Q: What does hybrid DFT (HSE06) give for FeCoPtAu5 (space group Pmm2)?
A: The V/N is 16.4 Å^3/atom.

Task: estimate the DFT (LDA) result for IrPd2 (space group I4/mmm) (on the lattice of CoPd2).
Answer: average DOS within approximately ±0.2 eV of the Fermi level 1.600 states/eV per atom and mean magnitude of the group velocity on the Fermi surface 3.545 10⁵ m/s

Q: What does PBEsol+DMFT give for WV2S2Se4 (space group Cm) (using the WMo2S2Se4 cell parameters)?
A: The long-time d-shell moment in the paramagnet (maximum over sites) is 0.427 μB, the largest equal-time local magnetic moment of any d shell is 1.829 μB and the effective mass enhancement is 1.373.

Task: estimate the hybrid DFT (HSE06) result for Co6Ge5Al (space group Cmmm) (remark: doubtful: it includes the strain energy of another functional's geometry).
Answer: E_form -0.06 eV/atom

Task: estimate the MACE-MPA-0 (machine-learned potential) result for Ag2CoSnS4 (space group I-4) ((001)-plane biaxial strain: +0.5%).
Answer: V/N 22.9 Å^3/atom

Task: estimate the MACE-MPA-0 (machine-learned potential) result for Pd3Cd4 (space group Immm).
Answer: arithmetic mean of the Voigt and Reuss shear moduli 25.61 GPa, E_VRH 69.72 GPa, ν (Hill average) 0.361, isotropic aggregate VP 3.422 km s⁻¹, transverse sound velocity vt of the polycrystalline aggregate 1.595 km s⁻¹ and Debye temperature from elastic constants 203.6 K

Q: What does HISS give for decane (space group P-1) (remark: doubtful)?
A: The harmonic mean of the directional hole effective masses is 2.386 m_e.

Task: estimate the DFT (PBEsol) result for Ni2CuSn4 (space group R-3m).
Answer: average DOS within approximately ±0.2 eV of the Fermi level 0.357 states/eV per atom

Task: estimate the rSCAN result for BeHgCuS3 (space group Imm2).
Answer: average DOS within approximately ±0.2 eV of the Fermi level 0.374 states/eV per atom

Q: What does DFT (PBEsol) give for CsMnFeO6 (space group P312)?
A: The average DOS within approximately ±0.4 eV of the Fermi level is 0.396 states/eV per atom, the spin polarization ratio near the Fermi energy is 30.29 %, the largest on-site spin moment is 1.867 μB and the relative energy E_rel (reference: P-31m ordering) is -1.142 meV atom⁻¹.

Task: estimate the DFT (r2SCAN) result for neptunium (space group P4/nmm) ((001)-plane biaxial strain: +1.2%) (remark: without LO-TO splitting).
Answer: ω_max(Γ) 139 cm^-1

Q: What does MS-B86bl give for SrCaNi8Sn4 (space group I422) (+2.4% biaxial strain in the (110) plane)?
A: The average DOS within approximately ±0.4 eV of the Fermi level is 0.732 states/eV per atom.

Task: estimate the AM05 result for HCoOCl (space group P63mc) (spins up-down-up-down).
Answer: largest on-site spin moment 2.473 μB and relative energy vs. the run started with all spins parallel -0.423 meV per Co atom

Q: What does PBEsol+DMFT give for TaNbSn4 (space group I422)?
A: The long-time d-shell moment in the paramagnet (maximum over sites) is 0.158 μB, the largest equal-time local magnetic moment of any d shell is 1.731 μB and the effective mass enhancement is 1.052.

As measured, unstrained In2O3 (Ia-3) has an electron mass of 0.3 m_e (density-of-states).
Task: estimate the BLYP result for corundum-type indium oxide (-4.5% uniaxial deformation along [1-100], cell otherwise fixed).
Answer: average electron effective mass 0.18 m_e

Task: estimate the DFT (PBEsol) result for orthorhombic-I zirconia (space group Pbca) ((001)-plane biaxial strain: +0.8%).
Answer: average electron effective mass 1.31 m_e